DFT results

NaMgAs in P4/nmm
functional: RS-DDH
theoretical smallest direct gap: 1.790 eV